Computed values

Compound  Symmetry  System  Method  Remark  Result
HF on the (0001) surface of ruthenium precovered with 11.8 fluorine atoms per nm²  -  cell cross-section 1.02 nm^2  rev-vdW-DF2  an adsorbed state may be short-lived  net Bader charge on the adsorbate 0.07 e; work function change on adsorption 0.12 eV; highest harmonic wavenumber of the adsorbate 1724 cm-1
beta-gallia  -  Li–F defect pair (LiGa–FO), charge 0, spin 1/2, on the Ga site with 4 O at a mean 1.84 Å and the O site with 3 Ga at a mean 1.91 Å, about C1 symmetry, nucleus: O with 2 Ga at 1.89 to 2.02 Å and 1 Li at 1.95 Å, with the most spin  PBEsol on HSE06 geometries  -  isotropic ¹⁷O hyperfine coupling a -29.1 MHz; axial ¹⁷O hyperfine coupling b (A∥ = a + 2b) -90.5 MHz; quadrupole coupling eQVzz/h of ¹⁷O -7.20 MHz; net spin on the atom (in its Voronoi cell) 0.600 electrons
bare α-Al2O3 (0001) substrate  -  O atom (in Cl2OW; bonded to W) of reacted WOCl4 (split into Cl2OW (on Al and O) and 2 × Cl (on Al)), surface concentration Γ = 0.73 nm⁻²  PBEsol ΔSCF on r2SCAN+rVV10 geometries  its lab check passed, but had no case like this; other products may be lower; less sure, as electrons probably drifted into a level that the hole pulls down  core-level O 1s binding energy (from the vacuum level of the adsorbate-free surface, calibrated to one measured line) 536.75 eV; core-level O 1s binding-energy shift (relative to the substrate's own line) 1.29 eV
MgZnSe2  P-4m2  Nb-for-Mg substitution (NbMg), ordered phase of the alloy  r2SCAN+rVV10  -  distance from the Nb atom to its nearest neighbour, Se (charge +3) 2.42 Å; displacement of the Nb atom from the lattice site (charge +3) 0.01 Å; distance from the Nb atom to its nearest neighbour, Se (charge +2) 2.48 Å; displacement of the Nb atom from the lattice site (charge +2) 0.01 Å; distance from the Nb atom to its nearest neighbour, Se (charge +1) 2.55 Å; displacement of the Nb atom from the lattice site (charge +1) 0.01 Å
antipolar orthorhombic (Pbca) Hf0.5Zr0.5O2 with Al on 6.25% of the cation sites and H on 3.12% of the anion sites  -  stress-free, one quasi-random Hf15Zr15Al2O62H2 cell  r2SCAN+rVV10  -  effective coordination number of Al 5.8; mean bond length of Al 1.969 Å; effective coordination number of Hf 6.8; mean bond length of Hf 2.130 Å; effective coordination number of Zr 6.8; mean bond length of Zr 2.137 Å
4H-carborundum  -  vacancy–Al defect pair (VSi–AlSi), hexagonal and quasi-cubic Si sites, net spin 1 μB at charge 0 and 2 μB at charge -1, metastable configuration at charge 0  HISS  the same atoms are lower as another defect; may be a broken-symmetry spin state; the spin is unsure; the pair isn't bound at some charges; this method missed its lab check  transition level above valence band (0/-1) 0.72 eV; transition level below conduction band (0/-1) 2.97 eV
vanadium on Mo's site in free-standing monolayer MoSi2N4  -  -  rev-vdW-DF2  -  most stable charge with Fermi level in mid gap -1 e
acetic acid adsorbed on Si(100)-(2×1), with one Br on each dimer atom  -  coverage 0.85 per nm², intact  r2SCAN+rVV10  -  shortest nonbonded distance from adsorbate H to surface Br 2.84 Å; largest change in C-H bond length on adsorption -0.006 Å; largest change in C-O bond length on adsorption -0.005 Å; largest change in O-H bond length on adsorption 0.003 Å